Simulation summary

Formula, System, Method, Remark, Result
interstitial O in amorphous In-Ga-Zn-O with an In:Ga:Zn atomic ratio of 2:1:1, "at a site where it rests at charge 0 as a peroxide ion, with O bonded to Ga at 1.87 Å, In at 2.22 Å, and O bonded to Zn at 2.12 Å, In at 2.13 Å, In at 2.50 Å, Fermi level at the conduction band minimum, against ½O2", r2SCAN meta-GGA, "a learned potential made the glass; not checked against measurements, and a related check on crystals missed; one site in one model", formation energy of the defect in the 0 charge state 1.08 eV
MoO2(CH3)I adsorbed on Mo(111), -, r2SCAN+rVV10//rev-vdW-DF2, the same calculation in rev-vdW-DF2 missed its lab check, "E_form (ref. Mo(s), CH4(g), HI(g), H2O(g), H2(g)) -5.46 eV"